First-principles data

| crystal | case | theory | remark | result |
|---|---|---|---|---|
| monoanion [Ge(C6H5O3)(OH)4]⁻ in water solution | octahedral, singlet, ligand bound by 1 carbonyl O and 1 phenolic O; ligand, in any protonation state: maltolate | ωB97M-V/SMD//B3LYP-D4 with 12 explicit outer waters | - | total intrinsic atomic orbital charge on the outer waters -0.54 e |
| In-site Fe near the a-HfO2/a-In3GaZn2O8 interface | 6-coordinated site (all O) in amorphous In3GaZn2O8, 0.7 Å away from interface 2 | hybrid DFT (HSE06) | one site in one model; this method missed its lab check | isotropic Fe-57 hyperfine coupling of the atom with the most spin (charge state +1) -18.2 MHz |